| Crystal | Symmetry | Case | Theory | Remark | Enthalpy relative to the octahedral (1T) structure [meV/atom] |
|---|---|---|---|---|---|
| molybdenite (MoS2) | P63/mmc | at 2 GPa | non-SCC DFTB+LJ (tight binding) | doubtful: it includes the strain energy of another functional's geometry | -326.6 |